DFT results

| Crystal | Space group | Functional | Result |
|---|---|---|---|
| KGeTaS5 | P-1 | r²SCAN | B/G ratio 1.72; speed of sound (longitudinal) 3.05 km s⁻¹; transverse sound velocity 1.74 km s⁻¹; average elastic wave velocity vm 1.94 km s⁻¹; Debye temperature 196 K; minimum lattice contribution to the thermal conductivity 0.42 W/mK |
| Sr2Pt5Au5 | Pmmm | r²SCAN | formation energy per atom -0.56 eV atom⁻¹ |